Simulation summary

When Mo thermal ALD on Mo(111) with MoO2Cl2 as the precursor and Al(CH3)3 as the co-reactant (doses: 10 Pa for 2 s then 100 Pa for 10 s, with 5 s purges) is calculated with a mean-field microkinetic model on RPBE//rev-vdW-DF2 (worse than guessing on published processes) (remark: this model missed its lab check; a real surface may go on oxidising; no growth of Mo, with solid Al2O3 favoured; that may be false, as this functional puts deposition too far uphill), the net Mo growth per cycle (200 °C) is 0.00 atoms/nm² and the net Mo growth per cycle (300 °C) is 0.00 atoms/nm².
When thermal MoCl5/NH3/H2 ALD of Mo2N on β-Mo2N(001) with Mo/N termination (doses: 10 Pa for 2 s then 100 Pa for 10 s then 100 Pa for 10 s, with 5 s purges) is calculated with a mean-field microkinetic model on r²SCAN+rVV10//rev-vdW-DF2 (worse than guessing on published processes) (remark: this model missed its lab check; the model lacks some of a nitride's states, so a lack of growth may be false; saturation is unsure, as dense layers rebuild the surface; no growth of Mo2N; that may be false, as this functional puts deposition too far uphill), the net Mo growth per cycle (100 °C) is 0.00 atoms/nm², the net N growth per cycle (100 °C) is 0.00 atoms/nm², the net Mo growth per cycle (200 °C) is 0.00 atoms/nm², the net N growth per cycle (200 °C) is 0.00 atoms/nm², the net Mo growth per cycle (300 °C) is 0.00 atoms/nm² and the net N growth per cycle (300 °C) is 0.00 atoms/nm².
We ran a mean-field microkinetic model on rev-vdW-DF2 (worse than guessing on published processes) on thermal MoF5/Si2H6 ALD of MoSi2 on tetragonal MoSi2(110) with Mo/Si termination (doses: 10 Pa for 2 s then 100 Pa for 10 s, with 5 s purges) (remark: this model missed its lab check; growth from the precursor alone may be false; some by-products' volatility is assumed; by-products leave only because the model's crowding weakens their binding; self-limited growth; the amount may depend on the film's assumed reach) and found that its net Mo growth per cycle (200 °C) is 3.8 atoms/nm², its net Si growth per cycle (200 °C) is 7.7 atoms/nm², its net Mo growth per cycle (300 °C) is 5.1 atoms/nm², its net Si growth per cycle (300 °C) is 10 atoms/nm², its net Mo growth per cycle (400 °C) is 12 atoms/nm² and its net Si growth per cycle (400 °C) is 24 atoms/nm².
We ran a mean-field microkinetic model on optB88-vdW//rev-vdW-DF2 (worse than guessing on published processes) on thermal ALD of Mo5Si3 on Si-terminated Mo5Si3(110) from MoI4, then SiH3Cl (doses: 10 Pa for 2 s then 100 Pa for 10 s, with 5 s purges) (remark: this model missed its lab check; growth from the precursor alone may be false; some by-products' volatility is assumed; no growth of Mo5Si3; that may be false, as this functional puts deposition too far uphill) and found that its net Mo growth per cycle (100 °C) is 0.00 atoms/nm², its net Si growth per cycle (100 °C) is 0.00 atoms/nm², its net Mo growth per cycle (200 °C) is 0.00 atoms/nm², its net Si growth per cycle (200 °C) is 0.00 atoms/nm², its net Mo growth per cycle (300 °C) is 0.00 atoms/nm² and its net Si growth per cycle (300 °C) is 0.00 atoms/nm².